| Compound | Space group | Case | Functional | Transverse strain perpendicular to the loading direction and to [1-10] at 1% tensile strain [%] | Transverse strain perpendicular to the loading direction and to [1-10] at 2.5% tensile strain [%] | Transverse strain perpendicular to the loading direction and to [1-10] at 5% tensile strain [%] | Transverse strain perpendicular to the loading direction and to [1-10] at 7.5% tensile strain [%] | Transverse strain perpendicular to the loading direction and to [1-10] at 10% tensile strain [%] | Transverse strain perpendicular to the loading direction and to [1-10] at 12.5% tensile strain [%] |
|---|---|---|---|---|---|---|---|---|---|
| ZrN | Fm-3m | under a constant hydrostatic pressure of 8 GPa, in tension along [111], other stresses relaxed, stress and strain counted from the hydrostatic state | r2SCAN | -0.3 | -0.7 | -1.4 | -2.1 | -2.6 | -3.1 |